Simulation summary

We ran DFT (r2SCAN) on Pd6Cu2Ge (C2/m, no. 12) and found that its L* value is 84, its a* coordinate in CIELAB color space is 0.00, its CIELAB b* is 6 and its chroma C* is 6.

When VRh2Cu (Pmmn, no. 59) is calculated with DFT (r2SCAN), the L* value is 85, the a* coordinate in CIELAB color space is -1, the CIELAB b* is -3 and the chroma C* is 3.

We ran DFT (r2SCAN) on Mg4Pd5Sn (P4/mmm) and found that its L* value is 84, its a* coordinate in CIELAB color space is -1, its CIELAB b* is 20 and its chroma C* is 20.

We ran DFT (r2SCAN) on BaCePt2As2 (P-3m1, no. 164) and found that its L* value is 69, its a* coordinate in CIELAB color space is 0.00, its CIELAB b* is 8 and its chroma C* is 8.

When Pd3AgGa2 (P4/mmm) is calculated with DFT (r2SCAN), the L* value is 80, the a* coordinate in CIELAB color space is 1, the CIELAB b* is 9 and the chroma C* is 9.

We ran DFT (r2SCAN) on Zr8In2C3N3 (P-3m1) and found that its L* value is 79, its a* coordinate in CIELAB color space is -2, its CIELAB b* is 7 and its chroma C* is 7.

When La4ScAg5 (P4/mmm, no. 123) is calculated with DFT (r2SCAN), the L* value is 75, the a* coordinate in CIELAB color space is 0.00, the CIELAB b* is -1 and the chroma C* is 1.

We ran DFT (r2SCAN) on Nb2W3Mo6 (C2/m, no. 12) and found that its L* value is 81, its a* coordinate in CIELAB color space is 1, its CIELAB b* is 1 and its chroma C* is 2.

We ran DFT (r2SCAN) on Pd8Cu2Ge (C2/m, no. 12) and found that its L* value is 83, its a* coordinate in CIELAB color space is 0.00, its CIELAB b* is 5 and its chroma C* is 5.

When ScPt2 (Pnma, no. 62) is calculated with DFT (r2SCAN), the L* value is 77, the a* coordinate in CIELAB color space is 1, the CIELAB b* is 4 and the chroma C* is 4.

When SrAu5 (F-43m) is calculated with DFT (r2SCAN), the L* value is 79, the a* coordinate in CIELAB color space is 5, the CIELAB b* is 0.00 and the chroma C* is 5.

We ran DFT (r2SCAN) on Mg4NiPd2 (R-3m, no. 166) and found that its L* value is 85, its a* coordinate in CIELAB color space is -3, its CIELAB b* is 3 and its chroma C* is 5.

When Sr2IrO4 (I4/mmm, no. 139) is calculated with DFT (r2SCAN), the L* value is 42, the a* coordinate in CIELAB color space is -5, the CIELAB b* is -5 and the chroma C* is 7.

When CuSi (Pnma, no. 62) is calculated with DFT (r2SCAN), the L* value is 83, the a* coordinate in CIELAB color space is -2, the CIELAB b* is -3 and the chroma C* is 3.

We ran DFT (r2SCAN) on HfNiB4 (Pbam, no. 55) and found that its L* value is 72, its a* coordinate in CIELAB color space is 1, its CIELAB b* is 7 and its chroma C* is 7.

When LaZn2Ge2 (I4/mmm, no. 139) is calculated with DFT (r2SCAN), the L* value is 80, the a* coordinate in CIELAB color space is 3, the CIELAB b* is 3 and the chroma C* is 4.